r2SCAN gives an In atom (neighbours O at 2.06, 2.18 and 2.18 Å; H at 1.71 Å; nearest metal In at 3.39 Å; 1.71 Å from the defect) at interstitial H (charge -1; as H on metal; nearest metals In at 1.7 Å, In at 2.5 Å, In at 3.1 Å, In at 3.3 Å and In at 3.4 Å) in a-In-Zn-O (cation ratio In:Zn = 5:1) (remark: not checked against measurements; a learned potential made the glass; usually not the lowest form at this charge; includes a lasting rearrangement of the glass; without the cell's charged background, about 0.2 eV higher per unit of positive charge; with the core hole its sign may differ) an initial-state ΔBE(In 1s) vs. the In mean in the defect-free film of 0.17 eV and an In 1s binding energy shift without final-state effects, relative to the same atom in the absence of the defect of -0.22 eV.
HSE06 ΔSCF on r2SCAN+rVV10 geometries predicts that a surface Zr atom (bonded to 6 O, and to Cl of the adsorbate; 1.6 Å below the adsorbate-free surface's top heavy atom) beside reacted SOCl2 (split into OS (on O and Zr), HCl (with H from the slab, on Zr) and Cl (on Zr)) on monoclinic ZrO2(-111) hydroxylated to 4.5 bridged OH groups/nm² (θ = 0.75 nm⁻²) (remark: its lab check passed, but had no case like this; its calibration, in a metal, may not carry over; other products may be lower; less sure for a transition metal in a compound) has a Zr 3d5/2 BE (vs. E_vac of the adsorbate-free surface, one-point calibration to experiment) of 185.87 eV.
ωB97X-D3(BJ) predicts that an intermediate in the gas-phase ligand metathesis AlF3 + Ga(CH3)3 → Al(CH3)F2 + Ga(CH3)2F (2S+1 = 1, both reactant-side and product-side bonds present) has an entropy relative to the separated reactants at 298 K and 1 bar of -164.4 J/(mol K), an Al···Ga separation in the additional bonding contact between the reactants of 2.70 angstrom, an Al–Ga Mayer BO (additional inter-reactant bond) of 0.12 and a total Hirshfeld charge of the reactant 1 fragment of -0.26 e.
PBEsol ΔSCF on r2SCAN+rVV10 geometries gives an O atom (bonded to C, and to Co of the surface; one of 2 alike) of intact adsorbed tricarbonyl(1,3-cyclohexadiene)ruthenium on adsorbate-free Co(0001) (θ = 1.19 nm⁻²) (remark: not checked against measurements) a core-level O 1s binding-energy shift (relative to O bonded to C in gaseous Ru(chd)(CO)3, after adding the adsorbate-free surface's work function) of -3.16 eV.
RPBE on r2SCAN geometries gives an added Zn atom in a-Ti35Al15N50 (initially placed in the largest voids and relaxed, averaged over sites) (remark: not checked against measurements; a learned potential made the glass) a formation energy in the Zn-rich limit (bulk Zn reference) of 1.46 eV.
HSE06+D3(BJ) + transition-state theory with a kT/h prefactor gives an O vacancy near the interface of amorphous Al2O3 on monolayer WSe2 (3.2 Å into the amorphous Al2O3 from interface 1, total charge +1, reaction: H in the O vacancy → the vacancy + H on a nearby anion) (remark: one path at one site in one model; an end point may not be fully relaxed; may include a change elsewhere in the stack; a higher saddle may be missing; the path dips below its end; not checked against measurements) a log10(k_rev/s⁻¹) with zero-point energy correction at 125 °C of 6.0 and a log10(k_rev/s⁻¹) with zero-point energy correction at 400 °C of 9.1.
ωB97M(2) with measured sublimation enthalpies and rev-vdW-DF2's formation energy of the solid predicts that the reaction TiBr4(g) + 8 SiH2I2(g) → TiSi2(s) + 4 SiI4(g) + 2 SiBr2(g) + 8 H2(g) (remark: the same calculation in ωB97M-V missed its lab check) has a reaction enthalpy at 298 K of 2.32 eV.
r2SCAN predicts that the C_{O}-Vac_{O} associate in alpha-aluminum oxide [R-3c, No. 167] (charge -1, C1 symmetry, atom: the defect's C, with 4 Al as neighbours) has a largest eigenvalue of the on-site force-constant matrix (all other atoms held fixed) of 42.6 eV/Å², a self-force constant along the middle principal axis with the rest of the lattice frozen of 29.2 eV/Å² and a minimum principal value of the onsite force-constant tensor Φ_ii (all other atoms clamped) of 15.2 eV/Å².
r2SCAN+rVV10 gives initially bare GaN(10-10), after adsorbing 4.1 H per nm² (0.99 nm² cell) (remark: from a provisional projection) a ⟨ICOHP⟩ of H–N bonds, added H bound to 1 N of -8.72 eV and a mean ICOBI per H–N bond, added H with 1 N neighbours of 0.86.
r2SCAN predicts that C_{O} in magnesium oxide (spin state with total moment 1 μB for defect charge +3 and 2 μB for defect charge +2, metastable form of the defect at charge +3) (remark: it has rearranged away from the named sites; one charge is never the lowest (negative U); such energies were too low in their lab check) has a classical (Franck-Condon) emission energy for radiative electron capture at charge +3 of 2.88 eV and a vertical absorption energy for exciting a valence band electron to the defect at charge +3 of 2.81 eV.
r2SCAN predicts that an O atom (bonded to 2 Ga and 1 Zn; 3.20 Å from the defect) at interstitial H (charge -1; as a hydroxyl; nearest metals Zn at 2.5 Å, Ga at 2.5 Å, Zn at 2.5 Å, Ga at 2.6 Å and Ga at 3.0 Å) in amorphous Ga-Zn oxide (Ga:Zn = 1:1) (remark: not checked against measurements; a learned potential made the glass; metals trap two of the electrons; includes a lasting rearrangement of the glass; without the cell's charged background, about 0.2 eV higher per unit of positive charge; with the core hole its sign may differ) has an initial-state ΔBE(O 1s) vs. the O mean in the defect-free film of 0.06 eV and an O 1s binding energy shift without final-state effects, relative to the same atom in the absence of the defect of 0.17 eV.
r2SCAN+rVV10 predicts that rock salt-type GaN:Mg,Sn (8.33% Mg, 8.33% Sn, relative to all cations) (zero stress, one Ga40Mg4Sn4N48 special quasirandom structure (SQS)) (remark: not checked against measurements) has an a lattice parameter of 4.255 angstrom.
HSE06 gives a regular Hf atom (as a self-trapping site) near the interface of HfO2/nitrided SiO2 on Si(001) (3.3 Å into the amorphous HfO2 from interface 3, the second interface of SiO2 with HfO2, at a site bonded to 5 O) (remark: one site in one model; shallow levels aren't counted) an equilibrium charge state for any Fermi level position in the Si gap of 0.00 e.
TASK on r2SCAN geometries predicts that the P42/mnm phase of SnO2 containing 1.1×10²¹ vanadium atoms per cm³ in place of 4.17% of its tin atoms (periodically repeated neutral dopants, lattice constants fixed at the undoped r2SCAN values, no SOC) (remark: not checked against measurements) has a band centre of the lowest spin-minority V d band within the conduction band, measured from the valence band maximum of 3.54 eV, an onset of the lowest minority-spin V d-derived states in the conduction band above the VBM of 3.38 eV, a top of the lowest minority-spin V d level in the conduction band above the valence band edge of 3.67 eV, an occupation of the lowest minority-spin V d level in the conduction band of 0.0 % and a fraction on V of the lowest V d level in the minority-spin conduction band of 84 %.
r2SCAN+rVV10 gives an unsupported 8-cation-layer Hf0.5Zr0.5O2 (001) slab cleaved from the tetragonal P42/nmc phase (Miller indices referred to a 3.6 × 3.6 × 5.2 Å cell, alternating Hf and Zr planes, 2 H2O adsorbed per 26 Å² cell on each surface) (remark: not checked against measurements; it may have no barrier to the lower form; sensitive to the arrangement of H; only metastable) a d_1,2 (cation layers numbered from the higher-E_vac surface) of 2.554 angstrom, a d_2,3 (cation layers numbered from the higher-E_vac surface) of 2.553 angstrom, a d_3,4 (cation layers numbered from the higher-E_vac surface) of 2.572 angstrom, a d_4,5 (cation layers numbered from the higher-E_vac surface) of 2.581 angstrom, a d_5,6 (cation layers numbered from the higher-E_vac surface) of 2.586 angstrom and a d_6,7 (cation layers numbered from the higher-E_vac surface) of 2.589 angstrom.
harmonic transition-state theory on optB88-vdW//rev-vdW-DF2 gives bond scission SiH2Cl2* → SiH2Cl* + Cl* on Ru/Si-terminated CsCl-structure RuSi(110) bearing 16.5 Ru per nm² (supercell area of 0.97 nm²) (remark: the same calculation in rev-vdW-DF2 missed its lab check on clean surfaces' barriers; the surface itself rearranges; the program warned about an electronic state; an adsorbed state may be short-lived; a lower path, on which other bonds change too, may exist; the path may rise further; only an estimate, as no saddle converged) a lg(k_rev/s⁻¹) at 300 °C, site-normalised, unit coverages of -9.4.
HISS predicts that an O vacancy with 2 La in place of 2 Hf beside it near the interface of orthorhombic HfO2(100) on amorphous SiO2 (within orthorhombic-phase HfO2 at a distance of 0.7 Å from interface 1) (remark: one site in one model; shallow levels aren't counted; includes a wider rearrangement of the stack) has a lowest-energy charge state with the Fermi level at the valence-band maximum of orthorhombic HfO2 of 0.00 e and a favoured charge state with the Fermi level at the conduction band edge of orthorhombic HfO2 of -2 e.
r2SCAN+rVV10 gives a wurtzite-phase Al0.67Sc0.33N (0001) layer between two grounded Ti-terminated TiN (111) contacts (8 cation planes thick, ordered alloy with zigzag chains of the rarer cation, rock-salt TiN strained to fit the film, abrupt single-domain model, with 1/3 H added for each outermost cation at its top interface, polarized toward the top interface) (remark: not checked against measurements; the electrode is strained by up to 5.6%) a polarisation perpendicular to the film for its central atomic structure at E = 0, relative to the h-BN-like layered phase of 110.8 μC cm⁻², an electric displacement at the centre of the film of 113.0 μC cm⁻² and an out-of-plane strain ε_33 at the film's midplane (reference: bulk at the same in-plane lattice) of 0.6 %.
r2SCAN+rVV10//rev-vdW-DF2 predicts that Cl atom transfer from adsorbed AlCl3 to the Al-terminated Ni2Al3(10-11) surface, leaving AlCl2* (remark: this method puts whole depositions too far uphill) has a surface reaction energy ΔE, each adsorbate in its own cell of 0.19 eV.
PBEsol predicts that a Rh adatom on S-covered Rh(111) (θ = 0.25 ML) (remark: not checked against measurements; the search for paths was incomplete; the added element's arrangement is assumed) has an E_d (hopping, easiest direction) of 0.592 eV.
binary-encounter-Bethe (BEB) theory on G0W0 levels//ωB97X-D3(BJ) gives gaseous BHBr (name: bromohydridoboron) (remark: not checked against measurements) an electron-impact TICS at 70 eV of 6.65 Å², an electron-impact TICS at 100 eV of 6.21 Å², an electron-impact TICS at 200 eV of 4.63 Å², an electron-impact TICS at 500 eV of 2.59 Å² and an electron-impact TICS at 1000 eV of 1.54 Å².
r2SCAN+rVV10 with HSE06 band edges predicts that Cr_{i} in 2H-molybdenum diselenide [P63/mmc, No. 194] (dopant-favourable growth limit, μ_Cr − μ_Cr(elemental) = -0.43 eV) (remark: a lower state may be missing; not checked against measurements) has a formation energy at the VBM for charge state +2 of 1.04 eV, a formation energy at the VBM for charge state +1 of 1.22 eV and a formation energy with the Fermi level at midgap of 1.91 eV.
ωB97M-V//ωB97X-D3(BJ) gives the gas-phase ligand exchange ScCl3 + Si(CH3)3(N(CH3)2) → Sc(N(CH3)2)Cl2 + SiCl(CH3)3 (remark: not checked against measurements) an enthalpy change of the reaction at 298 K of 23.7 kJ/mol, a Gibbs free energy of reaction at 100 °C and 1 bar of 23.8 kJ/mol, a Gibbs free energy of reaction at 200 °C and 1 bar of 23.6 kJ/mol, a Gibbs free energy of reaction at 300 °C and 1 bar of 23.4 kJ/mol and a Gibbs free energy of reaction at 400 °C and 1 bar of 23.2 kJ/mol.
HSE06 on r2SCAN geometries predicts that an O atom (bonded to 1 In, 2 Ga and 1 Zn; 3.05 Å from the defect) at an O vacancy with one H 3.5 Å away (charge -1; as H on metal; the missing O was bonded to 2 In and 1 Ga; the metals nearest to the vacant site are In at 1.7 Å, In at 1.8 Å, In at 2.1 Å, In at 3.0 Å and In at 3.6 Å) in amorphous phase of In-Ga-Zn-O with 4:1:1 cation stoichiometry (remark: such values missed their lab check; a learned potential made the glass; it may ionize in a larger cell; metals trap two of the electrons, and in HSE06 such forms are almost never as stable as charge +1) has a nuclear quadrupole coupling constant C_Q of ¹⁷O of 4.81 MHz.
r2SCAN gives Ni_{i} in rhombohedral BTO (remark: a lower state may be missing) a number of unpaired electrons (q = +4) of 2, a number of unpaired electrons (q = +3) of 1, a number of unpaired electrons (q = +2) of 0.0, a number of unpaired electrons (q = +1) of 1, a number of unpaired electrons (q = 0) of 0.0 and an on-site magnetic moment of Ni in the +4 charge state, integrated over the PAW sphere of 0.67 Bohr magnetons.
RPBE//r2SCAN+rVV10 gives the reaction Mn(PF3)* + 2 Cl* → Mn vacancy + MnCl2(PF3)(g) at a top Mn atom (originally bonded to 5 Cl) on MnCl2(10-14) (1.58 nm² supercell) (remark: not checked against measurements) a desorption energy of the volatile etch product of 0.93 eV.
ωB97M-V/SMD//B3LYP-D4 predicts that the third intermediate in the aqueous cleavage of the Si-O bond of SiF3-OSn(OH)3 (a cluster model of a silicate of Sn) by OH⁻ (3 further explicit waters, etchant at 1 mol/L, associative path; at this point: adduct) has a WBI(Si–O_leaving) of 0.48, an IAO net charge q(Si) of the central atom of 1.95 e and a leaving O atom charge (IAO) of -0.85 e.
optB88-vdW//rev-vdW-DF2 gives MoOCl4 adsorbed on Si-terminated Mo3Si(110) precovered with 8.9 Si per nm² (1.35 nm² cell) (remark: the same calculation in rev-vdW-DF2 missed its lab check on clean surfaces; an adsorbed state may be short-lived; it may split as it lands) an adsorption energy E_ads (negative = bound) of -2.23 eV.
rev-vdW-DF2 predicts that Si/Ti-terminated TiSi(210) with one Ti atom 0.8 Å below the surface replaced by Zr (setting with a > c > b) has a height of the zirconium atom over the uppermost atoms of the pristine surface of -0.73 angstrom, a displacement Δr of Zr from its nominal lattice site of 0.11 angstrom, a nearest Zr–Si separation of 2.63 angstrom, a nearest Zr–Ti separation of 3.18 angstrom, a partial charge on Zr from Bader analysis of 1.20 e and a maximum host-atom displacement of 0.11 angstrom.
HSE06 gives Si_{Bi} in rhombohedral bismuth telluride (remark: this method missed its lab check) a highest stable defect charge state of 1 e and a q_min (lowest stable charge state) of -1 e.
r2SCAN predicts that a Zn atom (bonded to 4 O; 3.71 Å from the defect) at an O vacancy holding one H (charge -1; as H on metal; the missing O was bonded to 1 In, 1 Ga and 1 Zn; nearest metals Ga at 1.5 Å, Zn at 1.9 Å, In at 2.0 Å, Zn at 3.4 Å and Zn at 3.7 Å) in amorphous In-Ga-Zn oxide (In:Ga:Zn = 2:1:2) (remark: such values missed their lab check; a learned potential made the glass; it may ionize in a larger cell; metals trap two of the electrons, and in HSE06 such forms are almost never as stable as charge +1) has a ⁶⁷Zn NQCC (C_Q) of 22.1 MHz and an asymmetry η_Q of the quadrupole coupling tensor of 0.54.
LAK with a full core hole on r2SCAN geometries gives an O atom (neighbours In at 2.10 Å (which has 4 O), In at 2.11 Å (5 O), In at 2.17 Å (5 O); 1.89 Å from the defect) at an O vacancy (charge +2; the missing O was bonded to 2 In and 1 Zn; nearest metals In at 2.4 Å, Zn at 2.6 Å, In at 2.8 Å, In at 3.0 Å and In at 3.1 Å) in a-In-Zn-O (cation ratio In:Zn = 2:1) (1 eV broadening applied, energy calibrant: measured ZnO peak) (remark: such values missed their lab check; a learned potential made the glass) an O K-edge absorption onset at a cross section of 0.25 Mb of 531.34 eV, an intensity-weighted mean energy of the O K-edge absorption (528–548 eV) of 538.25 eV, an O K-edge XAS peak position (1st of 3 peaks) of 533.2 eV, an energy of the 2nd of 3 peaks in the O K-edge XANES of 537.1 eV and a hν at O K-edge XAS peak 3 of 3 of 546.2 eV.